DFT results

Crystal, Case, Functional, Remark, Indium 3d core-level binding energy minus its mean value in the film without defects [eV]
InGaZnO4 in a low-density amorphous state at 4.75 g/cm³, "In atom (neighbours O at 2.00, 2.04, 2.06 and 2.32 Å; nearest metal Zn at 2.96 Å; 2.68 Å from the defect) at an O vacancy (charge +2; the missing O was bonded to 2 In and 1 Zn; nearest metals In at 2.5 Å, Zn at 2.6 Å, In at 2.7 Å, Ga at 3.3 Å and Ga at 3.6 Å)", HSE06 ΔSCF on r2SCAN geometries, "not checked against measurements; a learned potential made the glass; the structure isn't a minimum in HSE06; includes a lasting rearrangement of the glass; without the cell's charged background, about 0.2 eV higher per unit of positive charge", 0.91